Calculated properties

Crystal	Space group	Method	Result
FeRhTa	P63/mmc	LDA	near-Fermi-level density of states (DOS, window half-width ≈ 0.2 eV) 0.692 states/eV per atom
CaAgGa2Si	Imm2	GGA-PBEsol	near-Fermi-level density of states (DOS, window half-width ≈ 0.2 eV) 0.204 states/eV per atom; GH 37.05 GPa; Hill-averaged Young's modulus 95.03 GPa; Drude ħω_p (rms average over x, y and z) 4.631 eV; (ρλ)_avg over directions 20.50 10⁻¹⁶ Ω m²; Hill-averaged Poisson ratio 0.282